DFT results

restructured bare (0001)-oriented beta-Si3N4 surface after exchanging 5.3 × 10¹⁴ N atoms/cm² for 3 F apiece, surface area of 1.50 nm² per cell; r²SCAN+rVV10 (remark: a rebuilt layer, which a real surface needn't reach; from a provisional projection); average ICOHP of the F-Si bonds for added F coordinated to 1 Si: -9.13 eV; average F–Si ICOBI of added F atoms coordinated to 1 Si: 0.68
a shorted capacitor of tetragonal (P4mm) BaTiO3 (001) between Ni-ended NiAl(001) electrodes, 17 cation planes thick, ending in BaO, CsCl-type NiAl strained to fit the film, abrupt single-domain model, planes counted from the interface that the polarization points away from; r²SCAN+rVV10 (remark: not checked against measurements); layer-projected DOS at the Fermi energy, cation layer 7: 1.9e-06 per eV per cation; layer-projected DOS at the Fermi energy, cation layer 8: 2.1e-05 per eV per cation; layer-projected DOS at the Fermi energy, cation layer 9: 1.8e-07 per eV per cation; layer-projected DOS at the Fermi energy, cation layer 10: 1e-05 per eV per cation; layer-projected DOS at the Fermi energy, cation layer 11: 1.8e-07 per eV per cation; layer-projected DOS at the Fermi energy, cation layer 12: 8e-05 per eV per cation
WSi2 (I4/mmm), randomly located tungsten vacancy defects (V_W), c = 3.2/100 per lattice site, or 10% relative to W sites only; PBEsol; r.m.s. atomic displacement √⟨u²⟩ relative to the lattice sites: 0.06 Å; largest principal strain against the perfect crystal at equal volume (in any cell, uncertain by up to 2 points): 0.6 %
amorphous In-Ga-Zn oxide (In:Ga:Zn = 3:2:1), O atom (bonded to 4 In; 3.94 Å from the defect) at an O vacancy holding two H (charge 0; as two H on metals; the missing O was bonded to 2 In, 1 Ga and 1 Zn; nearest metals Zn at 1.9 Å, Ga at 2.1 Å, In at 2.5 Å, In at 3.1 Å and In at 3.6 Å); r²SCAN (remark: not checked against measurements; a learned potential made the glass; with the core hole its sign may differ); initial-state O 1s core-level binding energy shift relative to the O average in the defect-free film: -0.23 eV; change in the atom's initial-state O 1s binding energy on introducing the defect: 0.08 eV
amorphous InGaZnO4, O atom (of a hydroxyl; neighbours Ga at 1.88 Å (which has 4 O), Ga at 2.06 Å (6 O), In at 2.57 Å (6 O); H at 1.015 Å; 1.01 Å from the defect) at interstitial H (charge -1; as a hydroxyl; nearest metals Ga at 2.4 Å, Ga at 2.5 Å, Ga at 2.7 Å, In at 2.8 Å and Ga at 2.9 Å); HSE06 on r²SCAN geometries (remark: such values missed their lab check; a learned potential made the glass; it may ionize in a larger cell; metals trap two of the electrons, and in HSE06 such forms are almost never as stable as charge +1); ¹⁷O C_Q: 4.68 MHz; quadrupole asymmetry parameter η: 0.60
reaction Al(N(CH3)2)2(Cp)* → Al(N(CH3)2)2* + (Cp)* on Al-terminated γ-TiAl(110); harmonic transition-state theory on RPBE//rev-vdW-DF2; base-10 logarithm of the forward reaction rate constant in s⁻¹ at 200 °C: 11.1; base-10 logarithm of the forward reaction rate constant in s⁻¹ at 300 °C: 11.4; base-10 logarithm of the forward reaction rate constant in s⁻¹ at 400 °C: 11.6; log10 of the backward rate constant in site⁻¹ s⁻¹ at 300 °C and unit coverages: 4.2; log10 of the reaction probability per gas-surface collision at 300 °C: -3.5
w-AlN:Y with Y at 16.7% of cation sites, (0001) film, equibiaxial strain -2%, one SQS realization (Al40Y8N48), single polarization domain; PBEsol (remark: not checked against measurements); e33: 1.44 C m⁻²; e31: -0.84 C m⁻²; e15: -0.58 C m⁻²; piezoelectric stress constant e31,f of a clamped thin film: -1.42 C m⁻²
CH3CH2CH3 adsorbed on Ir(111); r²SCAN+rVV10//rev-vdW-DF2 (remark: the same calculation in rev-vdW-DF2 missed its lab check on binding energies); Gibbs adsorption energy within the harmonic approximation at 200 °C and 10 Pa: 0.53 eV; Gibbs adsorption energy within the harmonic approximation at 300 °C and 10 Pa: 0.75 eV; Gibbs adsorption energy within the harmonic approximation at 400 °C and 10 Pa: 0.96 eV
clean Cu(111), reaction [C5H7O2]* + HfCp(NMe2)3 → NMe2* + [C5H7O2]Hf(C5H5)(NMe2)2* (HfCp(NMe2)3 = (cyclopentadienyl)tris(dimethylamido)hafnium) at a full inhibitor layer of acetylacetone (enol) (bound by Hacac → C5H7O2* + ½ H2; 2.7 per nm²), less one molecule per cell,, supercell area 1.48 nm², p_gas = 10 Pa; transition-state theory on rev-vdW-DF2//r²SCAN+rVV10 (remark: not checked against measurements; a product has no bond to the surface, and might desorb; an unconfirmed saddle; the product can fall back, so it assumes a further step that takes 1 s; with estimated vibrations); log10 of the net rate per site in s⁻¹ at 150 °C, for this reaction in the absence of competing ones: -5.7; log10 of the net rate per site in s⁻¹ at 250 °C, for this reaction in the absence of competing ones: -5.7; log10 of the net rate per site in s⁻¹ at 350 °C, for this reaction in the absence of competing ones: -5.8
the gas-phase dissociation MoMeCl5⁻ → MoCl5⁻ + CH3; ωB97M-V//ωB97X-D3(BJ) (remark: not checked against measurements; far from the other functionals); ΔE of dissociation at 0 K: 0.42 eV
α-cristobalite SiO2(101) with 4.9 single silanols per nm², gain peak (mostly the antisymmetric deformation of CH3 bonded to In) in the infrared difference spectrum (after less before, reacting groups only, field normal to the surface, 20 cm-1 line width) of the step O-H* + InMe3 → O-InMe2* + CH4, 1.6 nm² cell; r²SCAN+rVV10 (remark: not checked against measurements; the product may have lower forms); infrared intensity per cell of a single line as high as the gain peak: 2.5 km/mol
SiC (F-43m), four-layer hexagonal inclusion on (111), interface pair recurring every 55 Å; TASK on r²SCAN geometries (remark: not checked against measurements; not converged with the faults' spacing); theoretical bandgap narrowing: 0.168 eV; valence band maximum relative to that of the perfect crystal: 0.159 eV; CBM shift relative to the perfect crystal: -0.010 eV
SiO2/Si(001) (model 3), Si dangling bond (backed by three Si, a centre of the Pb family) with N in place of the Si near the interface, 0.9 Å deep in Si, measured from interface 1; HISS (remark: one site in one model; not checked against measurements); passivation reaction energy (negative if exothermic) exchanging atoms with N2 molecules and Si (Fermi level at mid-gap of Si): -1.85 eV
the reaction Ti(CH3)* → Ti(CH2)* + H* on Si-terminated C49-TiSi2(021) (axes a < c < b); harmonic transition-state theory on optB88-vdW//rev-vdW-DF2 (remark: the same calculation in rev-vdW-DF2 missed its lab check on barriers; the barrier may be too low, as DFT didn't follow the whole path); base-10 logarithm of the forward reaction rate constant in s⁻¹ at 200 °C: 3.8; base-10 logarithm of the forward reaction rate constant in s⁻¹ at 300 °C: 5.3; base-10 logarithm of the forward reaction rate constant in s⁻¹ at 400 °C: 6.4; log10 of the backward rate constant in site⁻¹ s⁻¹ at 300 °C and unit coverages: 6.1
a-In–Ga–Zn–O with cation ratio In:Ga:Zn = 1:3:2, O atom (of those within 4 Å) whose 1s level changes most at an O vacancy holding two H (charge 0); LAK ΔSCF on r²SCAN geometries (remark: not checked against measurements; a learned potential made the glass; some sites aren't minima in HSE06; some sites include a lasting rearrangement of the glass); site-averaged O 1s CLS (6 sites, site BE minus mean O BE in the defect-free film): -0.17 eV; XPS binding-energy shift of O 1s from the oxygen average in the defect-free film (lowest value among 6 sites): -0.44 eV; ΔBE(O 1s) relative to the O mean in the defect-free film (max of 6 sites): 0.42 eV; 1σ spread of the O 1s core-level binding-energy shift over 6 sites: 0.31 eV
Cl at an interstitial site in amorphous In-Ga-Zn oxide (In:Ga:Zn = 4:1:1 at. ratio), at a site where it rests at charge -1 as a chloride ion, with Cl bonded to Zn at 2.53 Å, In at 2.68 Å, In at 2.71 Å, In at 2.93 Å, Fermi level at the conduction band minimum, against ½Cl2; HISS (remark: a learned potential made the glass; not checked against measurements; one site in one model); formation energy of the defect in the -1 charge state: -1.64 eV